| compound | symmetry | system | theory | remark | result |
|---|---|---|---|---|---|
| a-In–Ga–Zn–O with cation ratio In:Ga:Zn = 1:1:4 | - | O atom (neighbours Zn at 1.94 Å (which has 4 O), Ga at 1.99 Å (4 O), Zn at 2.09 Å (4 O), In at 2.16 Å (5 O); 2.35 Å from the defect) at an O vacancy holding one H (charge +1; as H on metal; the missing O was bonded to 2 Ga and 2 Zn; nearest metals Ga at 1.8 Å, Ga at 1.9 Å, Zn at 2.5 Å, Zn at 2.7 Å and Zn at 3.3 Å) | HSE06 on r2SCAN geometries | such values missed their lab check; a learned potential made the glass; includes a lasting rearrangement of the glass | quadrupole coupling C_Q of ¹⁷O 2.42 MHz; field-gradient asymmetry η 0.69 |
| AlIr | Pm3̄m, cubic | Ge diffusion by exchange with a vacancy, Ir-site substitutional–vacancy pair, vacancy also on the Ir site | RPBE on r2SCAN geometries | the same calculation in r2SCAN missed its lab check; an upper bound | activation energy of diffusion at a fixed vacancy concentration 4.07 eV |